Calculated properties

RPBE ΔSCF on r2SCAN+rVV10 geometries gives a surface Ru atom (bonded to 9 Ru, and to C of the adsorbate; level with the adsorbate-free surface's top heavy atom; one of 3 alike) beside intact adsorbed aniline on clean (0001) surface of ruthenium (adsorbate coverage of 0.99 per nm²) (remark: its lab check passed, but had no case like this) a core-level Ru 3d5/2 binding energy (from the Fermi level, calibrated to one measured line) of 279.75 eV and a core-level Ru 3d5/2 binding-energy shift (relative to the substrate's own line) of -0.24 eV.

PBEsol ΔSCF on r2SCAN+rVV10 geometries predicts that a surface Ru atom (bonded to H, 6 Al and 4 Ru, and to Si of the adsorbate; 0.1 Å above the adsorbate-free surface's top heavy atom; one of 4 alike) beside reacted Si2H6 (split into 2 × SiH (on Ru) and 4 × H (on Ru)) on clean RuAl(110) (adsorbate coverage of 1.00 per nm²) (remark: its lab check passed, but had no case like this; its calibration, in a metal, may not carry over; other products may be lower) has a core-level Ru 3d5/2 binding energy (from the Fermi level, calibrated to one measured line) of 279.01 eV.